Calculated properties

diamond cubic Si (Fd3̄m, cubic), substitutional manganese (Mn(Si)), charge -1, spin 2, about Cs symmetry, nucleus: Si with 4 Si at 2.33 to 2.36 Å, 3.87 Å from the atom with the most spin, mean of 2 alike by PBEsol on HSE06 geometries (remark: may be spin-contaminated) → local spin population from Voronoi analysis 0.016 electrons